We ran HSE06 on cubic ordered Mg₀.₂₅Cd₀.₇₅Te in P-43m, #215 and found that its formation energy is -0.70 eV per atom.
When tetragonal MgTaRh₂ in P4/mmm, #123 is calculated with MACE-MPA-0 (machine-learned potential), the bulk modulus is 131 GPa.
We ran r²SCAN on the tetragonal CaCo₂Si₂ (100) surface in I4/mmm, #139 (7.7 Å film) and found that its surface energy is 1.98 J/m².
When the cubic YScAuAg (110) surface in F-43m, #216 (9.8 Å film) is calculated with mBEEF (remark: doubtful: it includes the strain energy of another functional's geometry), the surface energy is 1.05 J/m².
When the (100) surface of TaRu in Cmmm (12.2 Å film) is calculated with HSEsol, the work function is 3.91 eV.
We ran r2SCAN+D3(BJ)-ATM on orthorhombic IrIn₃ in Pnma, #62 and found that its formation energy is -0.27 eV per atom.
We ran PET-OMAD-S (machine-learned potential) on the (100) surface of LaSnSe in I4/mmm (4.2 Å film) and found that its surface energy is 0.67 J/m².
We ran TM on ScInS3 in Cmc21 and found that its hole mass (harmonic mean over directions) is 0.773 m_e.
We ran r²SCAN on a neutral silicon interstitial (Siᵢ) in rhombohedral Co₃Al₃Si in R-3m, #166 (28-atom cell, from the pure elements) and found that its formation energy is -0.29 eV.
When Al5As2Sb3 in Cm is calculated with PET-OMat-S (machine-learned potential), the formation energy is -0.26 eV per atom.
We ran SCAN+rVV10 on Sr substituting for La in La3CSb in Pm-3m (1 in 24) (remark: doubtful: it includes the strain energy of another functional's geometry) and found that its substitution energy is 0.45 eV.
When the tetragonal Ba₂InO₃F (100) surface in P4/nmm, #129 (10.4 Å film) is calculated with optPBE-vdW, the electron affinity is 2.78 eV.